DFT results

Formula  Space group  Case  Theory  Remark  Result
α-quartz GeO2  -  Co_{Ge}, in the growth that favours it most, with chemical potentials relative to the elements of -1.77 eV for Co and -3.08 eV for Ge  r2SCAN with HSE06 band edges  not converged with the cell's size; not checked against measurements  formation energy with Fermi level at valence band top (charge +2) 0.93 eV
rhombohedral MoS2  -  Bi_{Mo}, in the growth that favours it most, with chemical potentials relative to the elements of -1.13 eV for Bi and -2.97 eV for Mo  r2SCAN+rVV10 with HSE06 band edges  not checked against measurements  formation energy with Fermi level at valence band top (charge +1) 4.97 eV; formation energy with Fermi level at valence band top (charge 0) 4.86 eV; formation energy with Fermi level at valence band top (charge -1) 5.18 eV; formation energy with Fermi level at valence band top (charge -2) 6.36 eV; formation energy with Fermi level at valence band top (charge -3) 7.95 eV; formation energy with Fermi level in mid gap 4.46 eV
yttrium aluminum nitride (YAl3N4)  Cm  Pd_{Y}, an ordered alloy, in the growth that favours it most, with chemical potentials relative to the elements of -0.22 eV for Pd and -2.89 eV for Y  r2SCAN with HSE06 band edges  the host itself is unstable; the chemical potentials are unsure; an unsure finite-size correction; not checked against measurements  formation energy with Fermi level at valence band top (charge +3) 0.61 eV; formation energy with Fermi level at valence band top (charge -3) 11.54 eV
ferroelectric LiTaO3  -  Er_{Ta}, in the growth that favours it most, with chemical potentials relative to the elements of -8.34 eV for Er and -8.51 eV for Ta  r2SCAN with HSE06 band edges  the guest's 4f shell is frozen; not checked against measurements  formation energy with Fermi level at valence band top (charge +2) 2.15 eV; formation energy with Fermi level at valence band top (charge -2) 6.89 eV; formation energy with Fermi level in mid gap 1.45 eV
indium aluminum phosphide (InAl3P4)  P-43m  Be_{Al}, an ordered alloy, in the growth that favours it most, with chemical potentials relative to the elements of -0.23 eV for Be and -1.01 eV for Al  r2SCAN with HSE06 band edges  not checked against measurements  formation energy with Fermi level at valence band top (charge +1) 1.52 eV; formation energy with Fermi level at valence band top (charge 0) 1.37 eV; formation energy with Fermi level at valence band top (charge -1) 1.54 eV; formation energy with Fermi level in mid gap 0.34 eV
tungsten oxide (WO3)  P21/c  Mn_{W}, in the growth that favours it most, with chemical potentials relative to the elements of -4 eV for Mn and -5.96 eV for W  r2SCAN with HSE06 band edges  not checked against measurements  formation energy with Fermi level at valence band top (charge +1) 2.16 eV; formation energy with Fermi level at valence band top (charge 0) 4.10 eV; formation energy with Fermi level at valence band top (charge -1) 5.08 eV; formation energy with Fermi level at valence band top (charge -2) 6.39 eV; formation energy with Fermi level at valence band top (charge -4) 12.00 eV; formation energy with Fermi level in mid gap 3.28 eV
wurtzite BeO  P63mc  Pt_{i}, in the growth that favours it most, with chemical potentials relative to the elements of 0 eV for Pt  r2SCAN with HSE06 band edges  a lower state may be missing; an unsure finite-size correction; not checked against measurements  formation energy with Fermi level at valence band top (charge +4) 1.26 eV; formation energy with Fermi level at valence band top (charge +3) 3.27 eV; formation energy with Fermi level at valence band top (charge +2) 5.54 eV; formation energy with Fermi level at valence band top (charge -3) 34.59 eV; formation energy with Fermi level at valence band top (charge -4) 43.39 eV
orthorhombic Ta3N5  -  Pd_{Ta}, on the 4c site with 6 N neighbours at a mean 2.08 Å, with chemical potentials relative to the elements of -0.16 eV for Pd and -1.68 eV for Ta  r2SCAN with HSE06 band edges  not checked against measurements  formation energy with Fermi level at valence band top (charge +3) 2.42 eV; formation energy with Fermi level at valence band top (charge +2) 3.68 eV; formation energy with Fermi level at valence band top (charge +1) 5.33 eV; formation energy with Fermi level at valence band top (charge -4) 12.68 eV
indium aluminum phosphide (InAlP2)  P-4m2  B_{i}, in the growth that favours it most, with chemical potentials relative to the elements of -0.25 eV for B  r2SCAN with HSE06 band edges  a lower state may be missing; not checked against measurements  formation energy with Fermi level at valence band top (charge -3) 10.97 eV; formation energy with Fermi level in mid gap 3.89 eV
MgZnO2  Pmc21  Nb on Zn's site, an ordered alloy, in the growth that favours it most, with chemical potentials relative to the elements of -2.41 eV for Nb and 0 eV for Zn  r2SCAN with HSE06 band edges  the host itself is unstable; the chemical potentials are unsure; not checked against measurements  formation energy with Fermi level at valence band top (charge +1) -0.10 eV
zinc-blende BP  F-43m  Mn_{B}, in the growth that favours it most, with chemical potentials relative to the elements of -0.71 eV for Mn and -0.46 eV for B  r2SCAN with HSE06 band edges  not checked against measurements  formation energy with Fermi level at valence band top (charge +1) 2.95 eV; formation energy with Fermi level at valence band top (charge 0) 3.28 eV; formation energy with Fermi level at valence band top (charge -1) 5.16 eV; formation energy with Fermi level in mid gap 3.28 eV
stibnite Sb2S3  Pnma  Ag on Sb's site, on the 4c site with 6 S neighbours at a mean 2.84 Å, with the pure elements as reservoirs  HSE06  not checked against measurements  formation energy with Fermi level at valence band top (charge +1) 1.01 eV
Al4Sb3As  P-43m  Gd on Al's site, an ordered alloy, in the growth that favours it most, with chemical potentials relative to the elements of -2.43 eV for Gd and 0 eV for Al  r2SCAN+rVV10 with HSE06 band edges  not converged with the cell's size; the guest's 4f shell is frozen; not checked against measurements  formation energy with Fermi level at valence band top (charge +1) 2.38 eV
3C-SiC  F-43m  Na_{Si}, with the pure elements as reservoirs  HSE06  not checked against measurements  formation energy with Fermi level at valence band top (charge +1) 7.16 eV
magnesium zinc selenide (MgZn3Se4)  P-43m  Hf_{Mg}, an ordered alloy, in the growth that favours it most, with chemical potentials relative to the elements of -1.25 eV for Hf and -1.24 eV for Mg  r2SCAN with HSE06 band edges + a polaron self-interaction correction  not checked against measurements  formation energy with Fermi level at valence band top (charge +1) 0.13 eV
Al7BN8  Cm  Ca_{Al}, an ordered alloy, on the 4b site with 4 N neighbours at a mean 1.90 Å, in the growth that favours it most, with chemical potentials relative to the elements of -1.53 eV for Ca and -2.23 eV for Al  r2SCAN with HSE06 band edges  a lower state may be missing; the host itself is unstable; the chemical potentials are unsure; not converged with the cell's size; not checked against measurements  formation energy with Fermi level at valence band top (charge -1) 4.86 eV; formation energy with Fermi level in mid gap 2.32 eV
hafnium zirconium oxide (HfZrO4)  P-1  Cd_{Hf}, an ordered alloy, in the growth that favours it most, with chemical potentials relative to the elements of -1.42 eV for Cd and -9.21 eV for Hf  r2SCAN with HSE06 band edges  not checked against measurements  formation energy with Fermi level at valence band top (charge 0) 3.53 eV; formation energy with Fermi level at valence band top (charge -2) 5.86 eV; formation energy with Fermi level in mid gap 0.48 eV
BiSbTe3  P2/m  Be on Sb's site, an ordered alloy, in the growth that favours it most, with chemical potentials relative to the elements of -0.92 eV for Be and -0.33 eV for Sb  r2SCAN+rVV10 with HSE06 band edges  an unsure finite-size correction; not checked against measurements  formation energy with Fermi level at valence band top (charge +1) 1.47 eV; formation energy with Fermi level at valence band top (charge -1) 1.03 eV; formation energy with Fermi level in mid gap 0.73 eV
hexagonal La2O3  -  Pd_{i}, with the pure elements as reservoirs  HSE06  a lower state may be missing; a hybrid suits this metal reservoir poorly; not checked against measurements  formation energy with Fermi level at valence band top (charge -2) 11.52 eV
indium aluminum arsenide (InAl3As4)  P-43m  Hf_{In}, an ordered alloy, in the growth that favours it most, with chemical potentials relative to the elements of -1.52 eV for Hf and 0 eV for In  r2SCAN with HSE06 band edges  not checked against measurements  formation energy with Fermi level at valence band top (charge +1) 0.79 eV; formation energy with Fermi level at valence band top (charge -1) 4.91 eV; formation energy with Fermi level at valence band top (charge -2) 7.26 eV; formation energy with Fermi level in mid gap 1.86 eV
zinc-blende ZnS  -  Mn_{i}, in the growth that favours it most, with chemical potentials relative to the elements of -0.45 eV for Mn  r2SCAN with HSE06 band edges  a lower state may be missing; not checked against measurements  formation energy with Fermi level at valence band top (charge +2) -1.45 eV; formation energy with Fermi level at valence band top (charge +1) 0.67 eV; formation energy with Fermi level at valence band top (charge 0) 3.73 eV; formation energy with Fermi level at valence band top (charge -1) 7.83 eV; formation energy with Fermi level in mid gap 1.93 eV
Ge4Se3S  P-1  Mg_{Ge}, an ordered alloy, on the 2i site with 1 S + 2 Se neighbours at a mean 2.53 Å, in the growth that favours it most, with chemical potentials relative to the elements of -2.93 eV for Mg and 0 eV for Ge  r2SCAN+rVV10 with HSE06 band edges  not checked against measurements  formation energy with Fermi level at valence band top (charge 0) 1.11 eV; formation energy with Fermi level in mid gap 1.11 eV
luzonite-type Ga3AlAs4  -  C_{As}, an ordered alloy, in the growth that favours it most, with chemical potentials relative to the elements of 0 eV for C and -0.86 eV for As  r2SCAN with HSE06 band edges + a hydrogenic model with r2SCAN's band mass  not checked against measurements  formation energy with Fermi level at valence band top (charge 0) 2.17 eV
Aurivillius-phase SrBi2Ta2O9  Cmc21  W_{Sr}, in the growth that favours it most, with chemical potentials relative to the elements of -3.29 eV for W and -5.01 eV for Sr  r2SCAN with HSE06 band edges  not checked against measurements  formation energy with Fermi level at valence band top (charge +4) -6.48 eV; formation energy with Fermi level at valence band top (charge +3) -3.85 eV; formation energy with Fermi level at valence band top (charge +2) -0.77 eV; formation energy with Fermi level at valence band top (charge +1) 2.56 eV; formation energy with Fermi level at valence band top (charge 0) 6.29 eV; formation energy with Fermi level in mid gap 1.05 eV
orthorhombic Sb2Se3  Pnma  Cl_{i}, in the growth that favours it most, with chemical potentials relative to the elements of -1.25 eV for Cl  r2SCAN+rVV10 with HSE06 band edges  a lower state may be missing; the guest may have taken a host atom's site; not converged with the cell's size; not checked against measurements  formation energy with Fermi level at valence band top (charge +3) -0.22 eV; formation energy with Fermi level at valence band top (charge +1) 0.52 eV
zircon-type HfSiO4  -  W_{i}, with the pure elements as reservoirs  HSE06  a lower state may be missing; a hybrid suits this metal reservoir poorly; not checked against measurements  formation energy with Fermi level at valence band top (charge +4) -5.83 eV
gallium aluminum phosphide (Ga3AlP4)  P-43m  Pd_{Al}, an ordered alloy, in the growth that favours it most, with chemical potentials relative to the elements of -0.74 eV for Pd and -1.12 eV for Al  r2SCAN with HSE06 band edges  not checked against measurements  formation energy with Fermi level at valence band top (charge +2) 1.73 eV; formation energy with Fermi level at valence band top (charge +1) 1.75 eV; formation energy with Fermi level at valence band top (charge 0) 2.28 eV; formation energy with Fermi level at valence band top (charge -1) 3.23 eV; formation energy with Fermi level at valence band top (charge -2) 4.90 eV; formation energy with Fermi level at valence band top (charge -3) 7.01 eV
GaAlSb2  P-4m2  Se on Sb's site, an ordered alloy, in the growth that favours it most, with chemical potentials relative to the elements of -1.61 eV for Se and -0.41 eV for Sb  r2SCAN+rVV10 with HSE06 band edges + a hydrogenic model with r2SCAN's band mass  not checked against measurements  formation energy with Fermi level at valence band top (charge 0) 1.27 eV
tetragonal PbTiO3  -  Mo_{i}, with the pure elements as reservoirs  HSE06  a lower state may be missing; an unsure finite-size correction; a hybrid suits this metal reservoir poorly; not checked against measurements  formation energy with Fermi level at valence band top (charge +6) -5.74 eV
gallium aluminum nitride (GaAl7N8)  Cm  Ag_{i}, an ordered alloy, in the growth that favours it most, with chemical potentials relative to the elements of 0 eV for Ag  r2SCAN with HSE06 band edges  a lower state may be missing; not checked against measurements  formation energy with Fermi level at valence band top (charge +1) 5.03 eV; formation energy with Fermi level at valence band top (charge -1) 13.86 eV; formation energy with Fermi level at valence band top (charge -2) 19.53 eV; formation energy with Fermi level at valence band top (charge -3) 25.12 eV; formation energy with Fermi level in mid gap 7.65 eV
zinc-blende CdS  F-43m  Re_{Cd}, with chemical potentials relative to the elements of 0 eV for Re and 0 eV for Cd  r2SCAN with HSE06 band edges  not checked against measurements  formation energy with Fermi level at valence band top (charge +2) 1.09 eV; formation energy with Fermi level at valence band top (charge +1) 2.14 eV; formation energy with Fermi level in mid gap 3.19 eV
zircon (ZrSiO4)  -  P_{O}, in the growth that favours it most, with chemical potentials relative to the elements of 0 eV for P and -4.11 eV for O  r2SCAN with HSE06 band edges  an unsure finite-size correction; not checked against measurements  formation energy with Fermi level at valence band top (charge +7) -12.51 eV; formation energy with Fermi level at valence band top (charge +5) -9.39 eV; formation energy with Fermi level at valence band top (charge +4) -6.07 eV; formation energy with Fermi level at valence band top (charge +3) -4.28 eV